{"compound": "O₅Pb₂W", "space_group": "C2/m", "system": "Sb_Pb (5-fold site), 12.5% Sb-doped", "method": "DFT-PBEsol", "remark": "doubtful", "lattice parameter along the a axis [Å]": 14.09}
{"compound": "HfZr", "space_group": "P-6m2", "system": "Y_Zr, -3% biaxial strain in the (0001) plane, 1/18 doping", "method": "DFT-PBEsol", "substitution energy [eV]": 0.46}
{"compound": "In₂SSe", "space_group": "R3m", "system": "isolated sheet, N = 4 layers", "method": "optB88-vdW", "calculated E_gap [eV]": 0.61}
{"compound": "AsCuMg", "space_group": "P4/nmm", "experiment": "a = 3.95, c = 6.22 Å (Cu2Sb type)", "method": "DFT-PBE", "lattice parameter along the a axis [Å]": 4.010, "c [Å]": 6.320}
{"compound": "(10-11)-oriented Cu₂La surface", "space_group": "P6/mmm", "system": "film thickness 7.9 Å", "method": "DFT-PBEsol", "mean nearest-neighbour distance [Å]": 2.606, "slab thickness between the outermost nuclei [Å]": 5.725, "shortest interatomic distance [Å]": 2.406}
{"compound": "K₃NaTe₂", "space_group": "P-4m2", "method": "DFT-PBE", "remark": "doubtful", "ε(0)": 7.7}
{"compound": "HZO", "space_group": "P-4m2", "method": "DFT (r2SCAN)", "electron band mass [m_0]": 0.90}
{"compound": "diamond cubic Si", "space_group": "Fd-3m", "system": "(001) surface, 9.6 Å film, hydrogen-capped", "method": "LAK", "electron affinity χ [eV]": 3.51}
{"compound": "Ce₂LaO₃", "space_group": "P-3m1", "method": "DFT-PBEsol", "electronic DOS in a window of about ±0.4 eV centered on the Fermi energy [states/eV per atom]": 1.297}
{"compound": "(110)-oriented B3 aluminum arsenide surface", "system": "film thickness 6.1 Å", "experiment": "AlAs (F-43m): electron affinity 3.5 eV (300 K)", "method": "DFT-PBEsol", "electron affinity χ [eV]": 5.19}
{"compound": "(11-20)-oriented CNbOV surface", "space_group": "R3m", "system": "film thickness 7.6 Å", "method": "DFT (r2SCAN)", "calculated E_gap [eV]": 0.00}
{"compound": "MoS₃TeW", "system": "Ta_W in a sheet, 25% Ta-doped", "method": "DFT (LDA)", "remark": "doubtful", "electron work function [eV]": 5.97}
{"compound": "AlB₃GaInN₃P₃", "space_group": "P3", "method": "MS2", "calculated E_gap [eV]": 0.85}
{"compound": "TaTiSi2", "space_group": "Cmmm", "method": "MACE-MPA-0 (machine-learned potential)", "average volume per atom [Å^3/atom]": 15.1}
{"compound": "Hf₂N₂Zr", "space_group": "P2/m", "method": "DFT (LDA)", "electronic DOS in a window of about ±0.4 eV centered on the Fermi energy [states/eV per atom]": 0.442}
{"compound": "PtS₄Sn", "space_group": "P3m1", "method": "HSEsol", "calculated largest gap near EF [eV]": 1.356, "calculated E_LUMO − E_HOMO [eV]": 1.356}
{"compound": "C₃TaV₂", "space_group": "Immm", "method": "PET-MAD-S 1.6 (machine-learned potential)", "average volume per atom [Å^3/atom]": 9.7}
{"compound": "(110)-oriented IrNi surface", "space_group": "P4/mmm", "system": "film thickness 7.5 Å", "method": "SevenNet-0 (machine-learned potential)", "surface energy per unit area [J m⁻²]": 2.42}
{"compound": "(11-20)-oriented wurtzite lithium chloride surface", "system": "film thickness 9.8 Å", "method": "DFT-PBE", "ionisation energy [eV]": 7.56}
{"compound": "HfPtSi₂", "space_group": "Pmc2₁", "method": "SCAN", "electronic DOS in a window of about ±0.4 eV centered on the Fermi energy [states/eV per atom]": 0.442}
{"compound": "(111)-oriented nickel surface", "space_group": "Fm-3m", "system": "film thickness 4.1 Å", "experiment": "Ni (Fm-3m): mean surface energy 1.86 J/m² (in ultra high vacuum or helium)", "method": "WC", "surface energy per unit area [J m⁻²]": 2.23}
{"compound": "TiS", "space_group": "P63/mmc", "experiment": "formation enthalpy -271.96 kJ/mol (NiAs type, 298 K)", "method": "DFT-PBE", "remark": "doubtful: it includes the strain energy of another functional's geometry", "E_form [eV atom⁻¹]": -1.49}
{"compound": "lithium zinc antimonide", "space_group": "Pmmn", "system": "Cd_Li, +0.5% biaxial strain in the (100) plane, 1/8 doping", "method": "LAK", "remark": "doubtful: it includes the strain energy of another functional's geometry", "substitution energy [eV]": 1.60}
{"compound": "(11-20)-oriented As₃Ga₅P₂ surface", "space_group": "R3m", "system": "film thickness 5.9 Å", "method": "DFT-PBEsol", "ionisation energy [eV]": 5.16}